Calculated properties

When Ba3Be3As2PH3 [R3, No. 146] ((10-10) in-plane biaxial strain of +2.4%, no out-of-plane cell relaxation) is calculated with r²SCAN (remark: doubtful: two programs disagree under PBEsol), the direction-averaged hole mass mh (harmonic mean) is 0.756 m_0 and the strain energy per atom is 8.384 meV/atom.
When LaMnSbO6 [P312] (at 3 GPa) is calculated with GGA-PBEsol (remark: doubtful), the direction-averaged hole mass mh (harmonic mean) is 4.463 m_0.
When In4SnSe4 [Pa-3, No. 205] is calculated with r2SCAN+D3(BJ)-ATM, the direction-averaged hole mass mh (harmonic mean) is 0.371 m_0.
When LiAg2Cl3 [Cmcm] is calculated with r²SCAN, the direction-averaged hole mass mh (harmonic mean) is 0.727 m_0, the median optical excitation energy is 8.762 eV and the energy difference ΔE with respect to the I4/mmm ordered configuration is -5.090 meV/atom.